Simulation summary

formula & symmetry & case & method & remark & result \\
\hline
theta-Al$_2$O$_3$ & C2/m, No. 12 & +2.4% [100] uniaxial strain, lateral dimensions fixed & GGA-PBEsol & - & energy relative to the unstrained cell 4.159 meV/atom; uniaxial stress, positive in tension 6.292 GPa \\
BaAg2TiF8 & P2/m & -0.75% biaxial strain in the (100) plane & r²SCAN & - & energy relative to the unstrained cell 0.507 meV/atom; mean in-plane stress, positive in tension -0.688 GPa \\
SnZnSc$_2$O$_6$ & R3, No. 146 & +2% uniaxial deformation along [0001] & GGA-PBEsol & - & energy relative to the unstrained cell 2.520 meV/atom; uniaxial stress, positive in tension 3.530 GPa \\
Bi$_{10}$SrBa & C2/m, No. 12 & under +4.5% shear between [010] and [100] & PET-OMat-S (machine-learned potential) & doubtful: it relaxed to a cell whose proportions differ from the given one's by over 8% & energy relative to the unstrained cell 2.408 meV/atom; shear stress 0.559 GPa \\
Pb$_2$MgSe$_3$ & P$\bar{3}$m1, No. 164 & under biaxial strain of -2.4% in the (0001) plane & LDA & - & energy relative to the unstrained cell 8.757 meV/atom; mean in-plane stress, positive in tension -2.412 GPa \\
Sn$_2$Ag$_2$Ba & I4/mmm, No. 139 & under biaxial strain of -0.75% in the (100) plane & PET-OMAD-S (machine-learned potential) & - & energy relative to the unstrained cell 0.948 meV/atom; mean in-plane stress, positive in tension -0.783 GPa \\
alpha-GaAgO$_2$ & R$\bar{3}$m, No. 166 & -2% uniaxial deformation along [0001] & LDA & - & energy relative to the unstrained cell 6.375 meV/atom; uniaxial stress, positive in tension -8.710 GPa \\
Al$_3$Co$_4$Ge & P4/mmm, No. 123 & under biaxial strain of -3% in the (001) plane & MACE-MPA-0 (machine-learned potential) & - & energy relative to the unstrained cell 18.92 meV/atom; mean in-plane stress, positive in tension -8.349 GPa \\
Al4GaN5 & Immm & -2.4% biaxial strain in the (001) plane & PET-OMAD-S+D3(BJ) (machine-learned potential) & - & energy relative to the unstrained cell 20.14 meV/atom; mean in-plane stress, positive in tension -16.81 GPa \\
InAgMg$_2$Se$_4$ & I$\bar{4}$2m, No. 121 & under biaxial strain of -0.75% in the (100) plane & PET-OMat-S (machine-learned potential) & - & energy relative to the unstrained cell 0.399 meV/atom; mean in-plane stress, positive in tension -0.310 GPa \\
delafossite AlCuO$_2$ & R$\bar{3}$m, No. 166 & +3% (10$\bar{1}$0) biaxial strain, out-of-plane dimension fixed & LDA & - & energy relative to the unstrained cell 28.69 meV/atom; mean in-plane stress, positive in tension 14.82 GPa \\
InGa$_3$AsBi$_3$ & Amm2, No. 38 & under biaxial strain of +1% in the (001) plane & GGA-PBEsol & - & energy relative to the unstrained cell 1.131 meV/atom; mean in-plane stress, positive in tension 0.537 GPa \\